Simulation summary

According to optB86b-vdW, the (111) surface of fluorite-type CoSi2 (Fm-3m) (15.5 Å film) (remark: doubtful: it includes the strain energy of another functional's geometry) has a surface formation energy of 1.71 J m⁻². According to DFT-r2SCAN, the (100) facet of NiIrSi₂ (Pmn2₁, orthorhombic) (d_slab = 3.5 Å) (remark: doubtful: it includes the strain energy of another functional's geometry) has a surface formation energy of 1.92 J m⁻². At the DFT-PBEsol level, the (112̄0) facet of Ga₃InAs₂Sb₂ (P3m1, trigonal) (d_slab = 6.4 Å) (remark: doubtful: it includes the strain energy of another functional's geometry) shows a surface formation energy of 0.47 J m⁻². At the r2SCAN+D3(BJ) level, the (112̄0) facet of Ga₃PAs₂ (P3m1, trigonal) (d_slab = 5.9 Å) (remark: doubtful: it includes the strain energy of another functional's geometry) shows a surface formation energy of 0.96 J m⁻². According to DFT-PBEsol, the (111) facet of cubic Sn₃Y (d_slab = 10.7 Å) has a surface formation energy of 0.51 J m⁻². According to RPBE, the (100) facet of Pd₂GeSi (P2₁, monoclinic) (d_slab = 9.9 Å) (remark: doubtful: it includes the strain energy of another functional's geometry) has a surface formation energy of 0.37 J m⁻². According to DFT-PBEsol, the (112̄0) facet of Mg₂SSe (R3̄m, rhombohedral) (d_slab = 7.5 Å) has a surface formation energy of 0.84 J m⁻². According to MACE-MPA-0 (machine-learned potential), the (100) facet of Nb₂CN (Imm2, orthorhombic) (d_slab = 4.5 Å) has a surface formation energy of 2.29 J m⁻². According to PET-MAD-S 1.6 (machine-learned potential), the (101) facet of Cu₂SrAs₂ (I4/mmm, tetragonal) (d_slab = 3.9 Å) has a surface formation energy of 0.82 J m⁻². According to DFT-PBE, the (110) facet of B1 zirconium(IV) carbide (d_slab = 6.7 Å) has a surface formation energy of 3.11 J m⁻². Experiment gives ZrC (Fm-3m) a mean surface energy of 0.9 J/m². At the LAK level, the (11-20) surface of wurtzite BP (P63mc) (14.4 Å film) (remark: doubtful: it includes the strain energy of another functional's geometry) shows a surface formation energy of 1.70 J m⁻². At the MACE-MPA-0 (machine-learned potential) level, the (0001) facet of lutetium sesquisulfide (R3̄c, rhombohedral) (d_slab = 6.0 Å) shows a surface formation energy of 0.94 J m⁻². According to EAM (force field), the (010) facet of nickel trialuminide (C2/m, monoclinic) (d_slab = 4.2 Å) has a surface formation energy of 1.43 J m⁻². According to DFT (LDA), the (100) facet of matlockite PbFCl (d_slab = 4.1 Å) (remark: doubtful: it includes the strain energy of another functional's geometry) has a surface formation energy of 0.34 J m⁻². At the DFT-PBEsol level, the (001) surface of moganite (SiO2) (C2/c) (13.7 Å film) shows a surface formation energy of 2.20 J m⁻². As measured, SiO2 (amorphous) has a mean surface energy of 0.259 J/m² (296 K, heat of solution). At the DFT-r2SCAN level, the (100) facet of C11b AlCr₂ (d_slab = 4.4 Å) (remark: doubtful) shows a surface formation energy of 3.21 J m⁻².